First-principles data

[DFT (LDA)] AlGaInAsSb2 (C222) (remark: doubtful: it includes the strain energy of another functional's geometry): In2AlAsSb2–Ga2AlAsSb2 mixing energy (F222 endmembers as reference) = 9.597 meV atom⁻¹
[DFT (r2SCAN)] InGa3Al2As2Sb4 (C2) (remark: doubtful: the cell and its end members may not have kept one structure): In2AlAsSb2–Ga2AlAsSb2 mixing energy (F222 endmembers as reference) = 4.343 meV atom⁻¹